DFT results

[WO(C6H4O2)(OH)2(H2O)](aq) (distorted octahedral, singlet, ligand bound by 2 phenolic O; ligand, in any protonation state: catecholate) was studied in ωB97M-V/SMD//B3LYP-D4 with no outer waters, where its Wiberg bond order from W to the ligand's phenolic O equals 0.67, its Wiberg bond order between W and the oxo ligand equals 1.78, its Wiberg index for the tungsten–hydroxide bond equals 0.90 and its W–O(water) Wiberg bond order equals 0.18.